DFT results

r2SCAN gives the Zn-decorated Σ9 (221)[11̄0] symmetric tilt grain boundary in fcc Cu (1.3 solute atoms per nm²) (remark: this method missed its lab check) an E_seg at the most stable site (reference: most stable site in bulk Cu, negative = bound) of -0.05 eV.